Formula, Case, Method, Remark, Base-10 logarithm of the oxidized-Cu-to-SiO₂ uptake rate ratio at 250 °C
Cu₂O(100) at a bridging OH coverage of 5.6 nm⁻² (a proxy for the native oxide on Cu) versus amorphous SiO₂ at a surface OH coverage of 4.1 nm⁻², "initial uptake of MoCl5 after the inhibitor (dimethylamino)trimethylsilane (100 Pa; a layer with a one-molecule gap in each cell wherever it stays), gas-phase precursor at a pressure of 10 Pa", transition-state theory on r²SCAN+rVV10 (no better than guessing on published processes), "this method missed its lab check on sticking probabilities; first steps on ideal surfaces, not a film's selectivity; one patch of a glass that a learned potential made; the slab has a lower form; this approach missed its lab check on selectivity; uptake on oxidised Cu may be too high", 6.2